DFT results

CdZn2Se3(010) surface (#9), 12.3 Å thick layer by mBEEF -> electron affinity χ 4.07 eV
MgLa2 (#63) by r2SCAN+SOC (remark: doubtful: it includes the strain energy of another functional's geometry) -> E_f -0.08 eV/atom
RhCo3 (#123) by r2SCAN meta-GGA -> electronic density of states near the Fermi level (within about 0.2 eV) 0.812 states/eV per atom, average Fermi velocity 4.216 10⁵ m/s, spin polarization near the Fermi level -55.77 %, maximum local spin moment 1.975 μB
Zr3W3Al2C4 (P3m1), Ta substituting for Zr (site 2 of 3), 1 in 12 by r2SCAN meta-GGA -> unit-cell parameter a 3.137 Å, c-axis lattice parameter 19.16 Å, doped-site bond distance d_avg, averaged over the 6 nearest neighbours 2.253 Å, relative change in volume per atom -0.710 %
Ba4As (#221) by rev-vdW-DF2 -> electronic density of states near the Fermi level (within about 0.4 eV) 1.145 states/eV per atom, isotropic shear modulus μ (Hill approximation) 7.67 GPa, Young's modulus (Voigt–Reuss–Hill average) 20.00 GPa, elastic constant C11 38.61 GPa, elastic constant C12 6.23 GPa, elastic constant C44 4.41 GPa
Ca2AlF8 (C2/m), (100) surface, 4.4 Å film by HSE06 hybrid DFT -> calculated bandgap energy 0.00 eV
Ir3Zn (I4/mmm) by PET-OMAD-S (machine-learned potential) -> lowest optical-branch frequency at the BZ center (negative for an imaginary mode) 147.1 cm-1
Sc4SiTe3 (#13), S substituting for Te (S_Te) (site 1 of 3), 1/12 substitution by HSE12 -> electronic density of states near the Fermi level (within about 0.4 eV) 0.323 states/eV per atom